First-principles data

* NaMnO$_2$ (C2/m, No. 12), temperature: 300: Boltzmann equation in PET-OMat, on a structure that the potential relaxed and DFT didn't wave-like tunneling fraction of κ$_L$ at 300 K from the Boltzmann transport equation with a machine learning potential 2.06 %, relative contribution of four-phonon processes to the scattering of heat-carrying modes at 300 K, from the Boltzmann transport equation with a machine-learned potential 16.5 %, phonon mean free path at 50% cumulative lattice thermal conductivity at 300 K (BTE, machine-learning potential) 13.7 nm, a-axis lattice thermal conductivity at 300 K (BTE, machine-learned potential) 6.94 W/(m·K), lattice thermal conductivity κ$_b$ at 300 K from BTE calculations with an ML potential 24.14 W/(m·K), c-axis lattice thermal conductivity at 300 K from the Boltzmann transport equation with a machine-learned potential 4.63 W/(m·K)
* Ag$_3$TaTe$_2$Se$_2$ (Cmm2, No. 35): r2SCAN+rVV10 ΔH$_f$ -0.3 eV per atom
* alpha-MnMoO$_4$ (C2/m, No. 12): r²SCAN ρ 4.21 g cm⁻³, E$_{compound}$ − E$_{competing}$ phases 23 meV per atom, cohesive energy 5.51 eV per atom; vs lab value: density 4.178 g/cm³ (α, from lattice constants)
* LuGaO$_3$ (P6$_3$cm, No. 185): r2SCAN+rVV10 (remark: without LO-TO splitting) maximum zone-center phonon frequency (no LO-TO splitting) 726 cm-1
* Mg$_3$WO$_6$ (R$\bar{3}$, No. 148), temperature: 300: r2SCAN+U κ$_{ph}$ ∥ c (300 K, BTE, r2SCAN with Hubbard U) 3.43 W/(m·K)
* InGeS (R$\bar{3}$m, No. 166): HSE06 computed energy gap 1.1 eV
* Sc2SiTe (I41/amd), temperature: 300: Boltzmann equation in r2SCAN r2SCAN Boltzmann-equation mean phonon linewidth relative to frequency at 300 K 1.20 %, off-diagonal fraction κ$_{OD}$/κ$_L$ at 300 K (BTE, r2SCAN) 2.00 %
* K2V3O8 (P4bm): r²SCAN modulus of rigidity 20 GPa, tensile modulus 51 GPa